DFT results

orthorhombic Si2CN4 [Aea2], W interstitial
functional: HSE
remark: a lower state may be missing; the carriers may be the host's own; a charge may not be stable; this method missed its lab check
highest stable charge: 3 e
lowest stable charge: -3 e

luzonite-type Ga0.75Al0.25As, Li substituting for Al, alloy with ordered site occupancies
functional: r2SCAN with HSE06 band edges
remark: a further charge may be stable
highest stable charge: -1 e
lowest stable charge: -2 e

cubic ordered Mg0.75Cd0.25Te [P-43m], Sn substituting for Cd, alloy with ordered site occupancies
functional: HSE
highest stable charge: 2 e
lowest stable charge: 0.00 e

cubic ordered AlSb0.125As0.875 [F-43m], Mo substituting for Al, ordered-alloy host, Wyckoff position 16e, coordinated by 3 As and 1 Sb (mean bond length 2.49 Å)
functional: HSE
highest stable charge: 1 e

stibnite Sb2S3 [Pnma], Ag on Sb's site, on the 4c site with 6 S neighbours at a mean 2.84 Å
functional: DD-RSH-CAM
remark: a lower state may be missing; a charge may not be stable; a further charge may be stable
highest stable charge: 2 e
lowest stable charge: -4 e

ceria (CeO2) [Fm-3m], Pb on Ce's site
functional: HSE
highest stable charge: 4 e
lowest stable charge: -2 e

cubic ordered Ga0.25Al0.75P [P-43m], F interstitial, alloy with ordered site occupancies
functional: r2SCAN with HSE06 band edges
remark: a lower state may be missing
highest stable charge: 1 e
lowest stable charge: -1 e

cubic ordered AlSb0.75As0.25 [P-43m], Li interstitial, alloy with ordered site occupancies
functional: DD-RSH-CAM
remark: a lower state may be missing; this method missed its lab check
highest stable charge: 1 e
lowest stable charge: 0.00 e

Zn4SeS3 [P-43m], Li on Zn's site, an ordered alloy
functional: r2SCAN with HSE06 band edges
remark: a further charge may be stable; this method missed its lab check
highest stable charge: 0.00 e
lowest stable charge: -1 e

rhombohedral TiBaO3, Sn substituting for Ba
functional: HSE
remark: a further charge may be stable
highest stable charge: 2 e
lowest stable charge: 0.00 e

YAG (Y3Al5O12) [Ia-3d], Ce on Al's site, on the 16a site with 6 O neighbours at a mean 1.92 Å
functional: r2SCAN with HSE06 band edges
remark: not checked against measurements
highest stable charge: 1 e
lowest stable charge: 0.00 e

beta-Si3N4, Ta substituting for Si
functional: HSE
remark: this method missed its lab check
highest stable charge: 1 e

cubic ordered Mg0.125Zn0.875Se [F-43m], Pt substituting for Zn, chemically ordered alloy, 4b site, 4 Se neighbors, mean bond length 2.47 Å
functional: DD-RSH-CAM
highest stable charge: 1 e

WO3 [P21/c], Ir on W's site
functional: r2SCAN with HSE06 band edges
remark: a further charge may be stable
highest stable charge: 3 e
lowest stable charge: -3 e

monoclinic Al7BN8 [Cm], Li interstitial, alloy with ordered site occupancies
functional: HSE
remark: a lower state may be missing; the carriers may be the host's own; a further charge may be stable; this method missed its lab check
highest stable charge: 1 e
lowest stable charge: 0.00 e

Ge4SeS3 [P-1], interstitial F, an ordered alloy
functional: r2SCAN+rVV10 with HSE06 band edges
remark: a lower state may be missing
highest stable charge: 1 e
lowest stable charge: -1 e

rock-salt PbS, P interstitial
functional: r2SCAN+rVV10 with HSE06 band edges
remark: a lower state may be missing; a further charge may be stable; this method missed its lab check
highest stable charge: 3 e
lowest stable charge: -1 e

tetragonal ordered AlSb0.5As0.5 [P-4m2], B substituting for As, alloy with ordered site occupancies
functional: DD-RSH-CAM
remark: a further charge may be stable
highest stable charge: 0.00 e
lowest stable charge: -2 e

monoclinic BiSbTe3 [P2/m], Ge substituting for Sb, alloy with ordered site occupancies
functional: r2SCAN+rVV10 with HSE06 band edges
remark: this method missed its lab check
highest stable charge: 0.00 e
lowest stable charge: -1 e

rhombohedral LaAlO3 [R-3c], Ta on La's site
functional: DD-RSH-CAM
highest stable charge: 2 e
lowest stable charge: -1 e

rhombohedral Bi2Te3 [R-3m], Ru on Bi's site
functional: HSE
remark: this method missed its lab check
highest stable charge: 0.00 e
lowest stable charge: -1 e

CdTe, Pd substituting for Cd
functional: HSE
highest stable charge: 1 e

cubic ordered In0.25Al0.75As [P-43m], Bi substituting for In, alloy with ordered site occupancies
functional: DD-RSH-CAM
highest stable charge: 2 e
lowest stable charge: 0.00 e

paraguanajuatite (Bi2Se3), H substituting for Se, substitutional on Wyckoff letter c (multiplicity 6), bismuth coordination number 3, mean neighbour distance 2.85 Å
functional: HSE
remark: this method missed its lab check
highest stable charge: 1 e
lowest stable charge: 0.00 e

tetragonal ordered Mg0.5Zn0.5Se [P-4m2], Nb substituting for Mg, alloy with ordered site occupancies
functional: r2SCAN+rVV10 with HSE06 band edges
remark: a charge may not be stable
highest stable charge: 3 e

MgZnO2 [Pmc21], Ag on Mg's site, an ordered alloy
functional: HSE
highest stable charge: 1 e
lowest stable charge: -1 e

zinc-blende CdS, Re substituting for Cd
functional: DD-RSH-CAM
highest stable charge: 3 e
lowest stable charge: 0.00 e